Computed values

bond-breaking step RuO4* → RuO3* + oxygen adatom on ruthenium (0001) with a preadsorbed CO density of 7.9 nm⁻², 1.02 nm² cell
functional: r2SCAN+rVV10//rev-vdW-DF2
remark: the same calculation in rev-vdW-DF2 missed its lab check on clean surfaces' barriers; a bond is so stretched that an adsorbate may be little more than its pieces; an adsorbed state may be short-lived; it may split as it lands; a ligand has nearly left the adsorbed molecule; the top lies below the separated reactants or products
activation barrier from the adsorbed reactant: -0.02 eV

I-transfer step from adsorbed AlHI2 to the Mo(110) surface, AlHI2* → AlHI* + I*
functional: optB88-vdW//rev-vdW-DF2
remark: the same calculation in rev-vdW-DF2 missed its lab check; a bond is so stretched that an adsorbate may be little more than its pieces
activation barrier from the adsorbed reactant: 0.14 eV